Simulation summary

compound & system & method & remark & magnitude of the electrostatic potential drop across a lone α-In2Se3-type Ga2Se3 layer on this lattice [V] \\
\hline
van der Waals heterostructure of monolayer WSe2 on polar monolayer Ga2Se3 (α-In2Se3 structure) & 2×2 on √3×√3 cells, rotated by 30°, the polar layer strained to fit & r2SCAN+rVV10 & not checked against measurements & 1.255 \\